{"compound": "Fe2IrPd", "space_group": "P4/mmm", "system": "(001) biaxial strain, ε = -1.6%", "method": "PBE", "largest spin moment on one atom [μB]": 2.810, "energy relative to the unstrained cell [meV/atom]": 5.851, "mean in-plane stress, positive in tension [GPa]": -4.342}
{"compound": "Zr3Si3N8", "space_group": "P-6", "method": "MACE-MPA-0 (machine-learned potential)", "lowest optical phonon at the zone centre (negative if imaginary) [cm⁻¹]": -211.7}